Computed values

Fe2CrCSn in P4/mmm, no. 123, -3% uniaxial deformation along [001] by DFT (r2SCAN) -> magnetic moment per atom 1.22 Bohr magnetons per atom
FeAlO4 in P21/c, no. 14, cell parameters taken from RuAlO4 by DFT-PBEsol -> magnetic moment per atom 0.50 Bohr magnetons per atom
CaMn3O6 in R3 by hybrid DFT (HSE06) -> magnetic moment per atom 0.10 Bohr magnetons per atom
AgMn2GaSe4 in I-42m, no. 121, cell parameters taken from AgCd2GaSe4 by DFT-PBEsol -> magnetic moment per atom 1.25 Bohr magnetons per atom
Ni2NbPO7 in Cm, no. 8 by DFT (r2SCAN) (remark: not the ground state) -> magnetic moment per atom 0.36 Bohr magnetons per atom
MnFe2Al3 in P4/mmm, at 12 GPa by DFT (r2SCAN) -> magnetic moment per atom 0.54 Bohr magnetons per atom
GdAgO2 in R-3m, no. 166 by DFT-PBEsol -> magnetic moment per atom 1.75 Bohr magnetons per atom
AlCo3Ge2 in P6/mmm, no. 191 by r2SCAN+rVV10 -> magnetic moment per atom 0.11 Bohr magnetons per atom